DFT results

Calculations on Li2PtH6 (lithium hexahydridoplatinate(IV)) in Fm-3m, no. 225 (+2% uniaxial strain along [110], other dimensions held) with TASK yield a theoretical smallest direct gap of 5.392 eV.
With SCAN+rVV10, we obtain for PN2Br5 in P1, no. 1 a theoretical smallest direct gap of 2.246 eV.